HSE06 hybrid DFT gives a (11$\bar{2}$0) slab of trigonal PtNi$_{3}$Al$_{6}$ intermetallic (space group No. 156) (4.1 Å thick) a theoretical band gap E$_{g}$ of 0.00 eV.
r2SCAN+SOC predicts that tetragonal magnesium scandium iridium boride (Mg$_{2}$Sc$_{2}$Ir$_{4}$B) (space group No. 139) has a theoretical band gap E$_{g}$ of 0.00 eV.